Calculated properties

1. GeSi2Ti5 (space group Fmmm, orthorhombic), Sn substitutional on Si (Sn_Si), 1-in-8 replacement: WC density of states within about 0.4 eV of the Fermi level 1.026 states/eV per atom
2. Nb-Ag-In compound NbAgIn2 (space group P4/mmm, tetragonal), neutral In vacancy (V_In), supercell of 32 atoms: r2SCAN+D3(BJ) density of states within about 0.4 eV of the Fermi level 0.352 states/eV per atom
3. Ba2Pd4InSn3 (space group P-4m2): r²SCAN density of states within about 0.4 eV of the Fermi level 0.568 states/eV per atom
4. SSb2SeTe (space group P1, triclinic), neutral S vacancy (V_S) (site 1 of 3), supercell of 30 atoms: rVV10 (remark: doubtful: it relaxed to a cell whose proportions differ from the given one's by over 8%) density of states within about 0.4 eV of the Fermi level 0.218 states/eV per atom
5. ZrAl8B18 (space group C2/m), close pair: optB88-vdW density of states within about 0.4 eV of the Fermi level 0.138 states/eV per atom
6. Nb-W-Mo compound Nb2W3Mo6 (space group C2/m, monoclinic): r²SCAN density of states within about 0.4 eV of the Fermi level 0.505 states/eV per atom
7. Mo-Cu-Al compound MoCuAl4 (space group I4/mmm, tetragonal), neutral Mo vacancy (V_Mo), supercell of 24 atoms: r2SCAN+D3(BJ) density of states within about 0.4 eV of the Fermi level 0.330 states/eV per atom
8. Ti-Ga-Al compound TiGaAl (space group I4_1/amd, tetragonal), Mn substitutional on Ti (Mn_Ti), 1-in-8 replacement: LDA density of states within about 0.4 eV of the Fermi level 0.478 states/eV per atom, spin polarisation near the Fermi level 1.01 %, net spin moment of the cell 2.924 μB, largest spin moment on one atom 2.746 μB
9. manganese iron cobalt germanide (Mn6FeCo3Ge6) (space group P312, trigonal): r²SCAN density of states within about 0.4 eV of the Fermi level 0.561 states/eV per atom, spin polarisation near the Fermi level -42.28 %, largest spin moment on one atom 3.382 μB
10. Pt-Ag compound Pt5Ag7 (space group Pm, monoclinic), neutral Pt vacancy (V_Pt) (site 1 of 5), supercell of 36 atoms: SOGGA11 density of states within about 0.4 eV of the Fermi level 0.484 states/eV per atom
11. SeTe5Ti2W (space group Cm, monoclinic): HSE12 density of states within about 0.4 eV of the Fermi level 0.410 states/eV per atom
12. niobium sulfide (Nb5S2) (space group P-1, triclinic): PBEsol density of states within about 0.4 eV of the Fermi level 0.707 states/eV per atom
13. Hf-Ti-Ni compound Hf2TiNi (space group P4/mmm, tetragonal): OFR2 density of states within about 0.4 eV of the Fermi level 1.109 states/eV per atom
14. Fe3Pt13 (space group Amm2), neutral Pt vacancy (site 4 of 7), 32-atom cell: r²SCAN density of states within about 0.4 eV of the Fermi level 0.847 states/eV per atom, spin polarisation near the Fermi level -22.82 %, net spin moment of the cell 29.1 μB, largest spin moment on one atom 3.439 μB
15. Au-Ag-Cu compound Au12Ag3Cu (space group P4/mmm, tetragonal), neutral Cu-on-Ag antisite defect (Cu_Ag) (site 1 of 2), supercell of 32 atoms: BEEF-vdW density of states within about 0.4 eV of the Fermi level 0.288 states/eV per atom
16. NbMoAl2 (space group P4mm): PBEsol density of states within about 0.4 eV of the Fermi level 0.694 states/eV per atom, shear modulus (Hill average) 67.78 GPa, Young's modulus (Hill average) 177.6 GPa, energy of mixing from MoAl and NbAl in the P4/nmm structure 0.868 meV/atom, Poisson's ratio (Hill average) 0.310, longitudinal speed of sound in a polycrystal 6.247 km/s